First-principles data

According to HSE03, Bi2O2Te (I4/mmm) has an electronic density of states near the Fermi level (within about 0.4 eV) of 0.032 states/eV per atom. According to DFT (LDA), the neutral Co_{Hf} defect in HfCoGe (P-62c) (36-atom simulation cell) has an electronic density of states near the Fermi level (within about 0.4 eV) of 0.554 states/eV per atom, a spin polarization near EF of -4.03 %, a total spin magnetic moment of the cell of 1.239 μ_B and a highest spin moment of any atom of 1.086 μ_B.